DFT results

Compound & Space group & System & Method & Remark & Result \\
\hline
orthorhombic SrTe$_2$ & No. 62 & Se at the Te position (Se$_{Te}$) (8-fold site), Se doping level: 12.5% & PBEsol+D3(BJ) & - & computed widest band gap in the vicinity of the Fermi level 0.351 eV; computed energy separation between the highest filled and lowest empty states 0.351 eV \\
stannite ZnCu$_2$GeSe$_4$ & No. 121 & - & vdW-DF3-opt2 & doubtful: it includes the strain energy of another functional's geometry & E$_{form}$ -0.32 eV per atom \\
monoclinic InNaP & No. 12 & Ge at the P position (Ge$_{P}$), 1 of 12 replaced & r2SCAN+rVV10 & - & substitution energy 1.26 eV \\
orthorhombic InLa$_3$Ge & No. 69 & - & PET-MAD-S 1.6 (machine-learned potential) & - & E$_{form}$ -0.71 eV per atom \\
orthorhombic AuAgBa$_4$O$_6$ & No. 63 & P at the O position (P$_{O}$) (site 3 of 3), 1 of 12 replaced & DFT-r2SCAN & - & a-axis length 13.44 Å; b 5.949 Å; c-axis length 11.58 Å; avg. dopant–NN distance 2.282 Å; ΔV$_{atom}$/V$_{atom}$ 5.215 % \\
WMoS3Se & - & As substituting for S (site 2 of 3) in a sheet, 8.33% As & MS1 & doubtful & total spin moment per cell 0.000 μ_B; highest spin moment of any atom 0.000 μ_B \\
tetragonal Zn$_4$Au$_5$Hf(110) surface & No. 123 & slab thickness = 8.8 Å & DFT-PBEsol & - & surface energy σ 1.15 J m-2 \\
tetragonal Al$_5$PtRh$_4$ & No. 123 & neutral vacant Al site (Va$_{Al}$) (site 3 of 3), 40-atom cell, chemical potentials of the pure elements & DFT-PBEsol & - & defect formation enthalpy ΔH$_f$ 2.76 eV \\
tetragonal Pt$_{14}$CoV & No. 123 & neutral B interstitial (B$_{i}$), 32-atom cell, chemical potentials of the pure elements & DFT (LDA) & doubtful: it includes the strain energy of another functional's geometry & defect formation enthalpy ΔH$_f$ -0.73 eV \\
trigonal NaK$_3$P$_2$O$_6$F$_2$ & No. 164 & neutral Na-on-K antisite defect (Na$_{K}$) (6-fold site), 42-atom supercell & DD-RSH-CAM & - & computed widest band gap in the vicinity of the Fermi level 9.822 eV; computed energy separation between the highest filled and lowest empty states 9.822 eV \\
trigonal W$_2$Nb$_3$Ta$_3$C$_4$ & No. 156 & Pb at the Ta position (Pb$_{Ta}$) (site 2 of 3), 1 of 12 replaced & DFT-r2SCAN & - & a-axis length 3.105 Å; c-axis length 19.69 Å; average nearest-neighbor distance at the 3-coordinate dopant site 2.616 Å; ΔV$_{atom}$/V$_{atom}$ 1.116 % \\
orthorhombic FeZrP & No. 62 & - & DFT-HSE06 & - & E$_{form}$ -0.73 eV per atom \\
rhombohedral InCdSbS(11-20) surface & No. 160 & slab thickness = 11.0 Å & DFT-HSE06 & doubtful: it includes the strain energy of another functional's geometry & surface energy σ 0.29 J m-2 \\
orthorhombic ZnHg$_4$Se$_2$Te$_3$(100) surface & No. 44 & slab thickness = 8.9 Å & DFT-r2SCAN & - & E$_{vac}$ − E$_{CBM}$ 4.44 eV \\
Ga5AlPNAs4 & Cm & - & DFT-PBEsol & - & E$_{form}$ -0.27 eV per atom \\
orthorhombic NiCs$_2$Po$_2$ & No. 71 & - & DFT-r2SCAN & - & a-axis length 4.010 Å; b 8.632 Å; c-axis length 11.58 Å; theoretical density 6.150 g/cm³; avg. NN distance r$_{NN}$ 3.148 Å; closest atom–atom distance 2.650 Å \\